Computed values

With HSE06, we obtain for a manganese substitutional in diamond-cubic Ge (at the measured lattice, charge -1, spin 2, about Cs symmetry, nucleus: Ge with 4 Ge at 2.43 to 2.46 Å, 4.01 Å from the atom with the most spin, mean of 2 alike) (remark: the isotropic part lacks core polarization) a ⁷³Ge isotropic HF parameter a of -3.93 MHz and a b(⁷³Ge) (hyperfine tensor with A∥ = a + 2b) of -0.14 MHz.
Calculations on a Ta(CH3)3Cl2 adsorbate on Si-terminated TaSi2(10-12) bearing 13.8 H atoms nm⁻² (1.53 nm² of surface per periodic cell) with r²SCAN+rVV10//rev-vdW-DF2 (remark: the same calculation in rev-vdW-DF2 missed its lab check on clean surfaces; it binds differently on the clean surface) yield a shift in adsorption energy vs. the clean surface (positive if weaker) of 0.64 eV.
With ωB97M-V/SMD//B3LYP-D4 with no outer waters and a literature proton hydration energy, we obtain for [Pb(C2HO4)(H2O)2]⁺(aq) = [Pb(C2O4)(H2O)2](aq) + H⁺(aq) (ligand, in any protonation state: oxalate) (remark: this method missed its lab check; the method's mean absolute error on like measurements is 4.1 log units) an acid dissociation constant (pKa) at 25 °C of -2.2 and a standard Gibbs energy of reaction (Δ_rG°) at 25 °C of -12.6 kJ mol⁻¹.
Calculations on vacant O site in amorphous Ga–Zn oxide (Ga:Zn = 1:5) (independent structural model 6 with 150 atoms) with r²SCAN + transition-state theory (remark: a learned potential made the glass; not checked against measurements; corrected for the glass's own relaxation) yield a log10 of the effective defect diffusivity in cm²/s at 100 °C, Fermi level at the conduction band minimum, including trapping at charge 0 of -20.7, a log10 of the effective defect diffusivity in cm²/s at 200 °C, Fermi level at the conduction band minimum, including trapping at charge 0 of -16.1, a log10 of the effective defect diffusivity in cm²/s at 300 °C, Fermi level at the conduction band minimum, including trapping at charge 0 of -13.1 and a log10 of the effective defect diffusivity in cm²/s at 400 °C, Fermi level at the conduction band minimum, including trapping at charge 0 of -11.2.
With r2SCAN, we obtain for cleavage along the (01-12) plane of Mg [#194] (fracture between adjacent planes of atoms initially 0.63 Å apart) a normal traction T_n at rigid opening δ = 0.15 Å of 3.48 GPa, a normal traction T_n at rigid opening δ = 0.3 Å of 5.87 GPa, a normal traction T_n at rigid opening δ = 0.45 Å of 7.39 GPa, a normal traction T_n at rigid opening δ = 0.6 Å of 8.21 GPa, a normal traction T_n at rigid opening δ = 0.8 Å of 8.51 GPa and a normal traction T_n at rigid opening δ = 1.05 Å of 7.98 GPa.
With ωB97M-V//ωB97X-D3(BJ), we obtain for an intermediate of the gas-phase oxidative addition Rh(Me-amd)(CO) + H2S → RhH(Me-amd)(SH)(CO) (singlet, with both the old and the new bonds; Me-amd: N,N'-dimethylacetamidinate) (remark: not checked against measurements) an enthalpy at 298 K with respect to the infinitely separated reactants of -96.6 kJ mol⁻¹.
With r²SCAN on HSE06 geometries, we obtain for Fe on Hf's site in HfZrO4 [Pc] (polar orthorhombic phase, Hf and Zr in alternate (001) planes, charge +1, spin 5/2, about C1 symmetry, nucleus: O with 1 Fe at 1.86 Å and 2 Zr at 2.10 to 2.25 Å, 1.86 Å from the atom with the most spin) (remark: a lower, rearranged state exists) a nuclear quadrupole coupling constant of ¹⁷O of -5.00 MHz and a Voronoi spin population of the atom of 0.086 electrons.
With HSE06, we obtain for a tungsten interstitial in ZrSiO4 [#141] (remark: a lower state may be missing; spin-orbit coupling matters here, and is left out; less sure for a partly filled d or f shell; the host's gap may be too narrow; this method missed its lab check) a (4+/5+) defect level above the top of the valence band of 2.54 eV, a (4+/5+) defect level below the bottom of the conduction band of 3.91 eV, a (3+/4+) defect level above the top of the valence band of 2.88 eV and a (3+/4+) defect level below the bottom of the conduction band of 3.57 eV.
Calculations on an O atom (bonded to 3 Zr at 2.02 to 2.12 Å; 2.7 Å from the defect's centre; 4.3 Å into the amorphous ZrO2 from the interface) at an O vacancy (charge +1; spin moment 1 μB; 5.6 Å into the amorphous ZrO2 from the interface) in a stack of amorphous ZrO2/amorphous Al2O3 heterostructure with HSE06 ΔSCF (remark: atoms' shifts narrowly missed their lab check; one small model of the interface; the mean of any spin-split line; includes a wider rearrangement of the stack) yield an O 1s core-level shift with respect to the mean binding energy in the interior of a-ZrO2 without the defect of -0.12 eV.
With r²SCAN+rVV10//rev-vdW-DF2, we obtain for SiH3SiHSiH3* on Si-terminated RhSi(011) (MnP prototype, b < a < c) at a preadsorbed Cl coverage of 8.8 nm⁻² (1.58 nm² of surface per periodic cell) (remark: the same calculation in rev-vdW-DF2 missed its lab check on clean surfaces; an adsorbed state may be short-lived; an adsorbate has partly split) a shift in adsorption energy vs. the clean surface (positive if weaker) of 0.29 eV.
With B3LYP-D4/C-PCM, we obtain for the first transition state in the aqueous cleavage of the Ta-O bond of TaO(OH)2-OTaO(OH)2 (a cluster model of Ta2O5) by HF2⁻ (3 further explicit waters, etchant at 1 mol/L, a path on which the metal first binds the new group; at this point: Ta-F forms and H transfer) a distance between the central Ta and the leaving O of 2.106 Å, a magnitude of the imaginary wavenumber of 84 cm⁻¹, a Ta-F distance (forming bond) of 3.032 Å and an angle between the forming bond and the leaving-group bond of 77 degrees.
Calculations on tetragonal (P42/nmc) Hf0.5Zr0.5O2 with Li on 6.25% of the cation sites and compensating vacancies on 4.69% of the O sites (stress-free, one quasi-random Hf15Zr15Li2O61 cell) with HSE06 (remark: the same calculation in r2SCAN+rVV10 missed its lab check; the tetragonal cell is distorted, and is tetragonal only on average; the cell is held, and may deform if free; nearer to cubic than to tetragonal) yield a mean static dielectric constant at fixed strain of 38.1, a minimum principal value of the static relative permittivity tensor at fixed strain of 30.4, an intermediate principal value of the clamped static dielectric tensor of 34.3 and a highest principal static k value at fixed strain of 49.7.
With HSE06, we obtain for an added As atom (bonded to 1 N at 1.81 Å, 1 O at 1.90 Å and 1 Si at 2.51 Å; at the interface) at a Si dangling bond (backed by two N and one O) with As in place of the Si (charge -2; at the interface) in a stack of SiO2/Si3N4 stack (remark: one small model of the interface) a q_IAO(As) in the ground state of 0.47 e.
With harmonic transition-state theory on RPBE//rev-vdW-DF2, we obtain for the reaction SiH3CH3* → CH3* + SiH3* on Si-terminated IrSi(011) (axes b < a < c) precovered with 4.4 PF3 per nm² (1.57 nm² cell) (remark: the reactant is unbound in this method, so this means little) a lg(k_fwd/s⁻¹) at 200 °C of -20.4, a lg(k_fwd/s⁻¹) at 300 °C of -15.0 and a lg(k_fwd/s⁻¹) at 400 °C of -11.3.
With r²SCAN with a full core hole, we obtain for an O atom (neighbours Ga at 1.80 Å (which has 4 O), In at 2.14 Å (6 O), In at 2.14 Å (6 O)) in amorphous In-Ga-Zn oxide (In:Ga:Zn = 2:3:1) (defect-free, quenched sample 6, 1 eV broadening, energy scale calibrated to ZnO's measured peak) (remark: not checked against measurements; a learned potential made the glass) a σ_peak (O K-edge absorption, 1st of 2 peaks) of 1.16 Mb and an oxygen K-edge photoabsorption cross section at peak 2 of 2 of 0.86 Mb.
With ωB97M-V/SMD//B3LYP-D4 with 12 explicit outer waters, we obtain for the reaction [Zn(H2O)6]²⁺ + C6H8N3O2⁻ ⇌ [Zn(C6H8N3O2)(H2O)3]⁺ + 3 H2O in aqueous solution (ligand, in any protonation state: L-histidinate) (remark: this method missed its lab check; the method's mean absolute error on like measurements is 2.5 log units) a log stability constant (log₁₀ K) at 25 °C of 11.1 and a standard Gibbs energy of reaction (Δ_rG°) at 25 °C of -63.6 kJ mol⁻¹.